DFT results

Zr2Ti2Fe2As3 in Amm2, #38
functional: PET-OMat-S (machine-learned potential)
remark: doubtful: it relaxed to a cell whose proportions differ from the given one's by over 8%
formation enthalpy: -0.77 eV atom⁻¹

WMo2S5Te in P3m1, #156, Sb_Te center, 1 in 7
functional: r2SCAN meta-GGA
remark: doubtful: the moment doesn't fit the electron count, so bands are partly filled on this k-mesh
net spin magnetisation per cell: 0.770 μB
highest spin moment of any atom: 0.098 μB

ordered In0.8Al0.2N in Cm, #8, neutral v_N center (site 1 of 5), 30-atom cell, from the pure elements
functional: DFT (PBEsol)
formation energy E_f: 2.04 eV

SiSe2 in P21/c, #14, Cr_Si center (site 1 of 2), 1 in 8
functional: DFT-LDA
net spin magnetisation per cell: 2 μB
highest spin moment of any atom: 1.925 μB